Simulation summary

PbGa$_{4}$O$_{8}$ in C2/m | r²SCAN+rVV10 | net magnetic moment 0.00 μB per atom
hexagonal MoS$_{2}$(0001)/hexagonal CdS(0001)A junction | r²SCAN+rVV10 | work of separation 0.357 J/m² | shortest distance across 3.11 Å | interface dipole -0.227 eV
tetragonal GeO$_{2}$(100)/tetragonal MgH$_{2}$(100) junction | r²SCAN+rVV10 | work of separation 2.53 J/m² | shortest distance across 1.69 Å | interface dipole 1.92 eV
tetragonal Nb$_{5}$Se$_{4}$(100) contact to cubic AlAs(110) | r²SCAN+rVV10 with HSE06 band edges (remark: this method failed a lab check: a barrier's change between two metals on one substrate) | electron barrier 0.954 eV | hole barrier 1.03 eV
hexagonal AlN(11-20)/c-BN(100) junction, lattice match 2 | r²SCAN+rVV10 | work of separation 5.29 J/m² | shortest distance across 1.42 Å | interface dipole -0.214 eV
Pm-3m FeCo(110) on P42/mnm GeO2(110) | r²SCAN+rVV10 | shortest distance across 1.95 Å | interface dipole -1.32 eV
tetragonal CsN$_{3}$(112)/monoclinic ScTaO$_{4}$(110) heterojunction | r²SCAN+rVV10 with HSE06 band edges | valence offset (film less substrate) 0.685 eV | conduction offset (film less substrate) 0.296 eV
BaHf/a-ZrO$_{2}$ interface | r²SCAN (remark: a learned potential made the glass) | work function of the parted electrode 2.44 eV | unrelaxed work of separation 2.73 J/m²
ZnHf5B8 in Pmma | r²SCAN | volume 11.0 Å³ per atom
ML ZrS$_{2}$ on a Co(0001) electrode | r²SCAN+rVV10 | unrelaxed work of separation 1.42 J/m² | spacing 2.01 Å | work function of the contact 5.12 eV | change of vacuum level on adding the sheet 0.0802 eV
tetragonal K$_{2}$HgO$_{2}$(101)/tetragonal Rb$_{2}$HgO$_{2}$(110) heterojunction | r²SCAN+rVV10 with HSE06 band edges | valence offset (film less substrate) -0.128 eV | conduction offset (film less substrate) -0.234 eV
CdSe/Cd$_{0.5625}$Zn$_{0.4375}$Se heterostructure, (001) orientation, at the in-plane lattice constant of ZnTe | HSE06+SOC | electron barrier from the first layer into the second 0.226 eV | hole barrier from the first layer into the second -0.0755 eV | calculated first layer's gap 1.38 eV | calculated second layer's gap 1.53 eV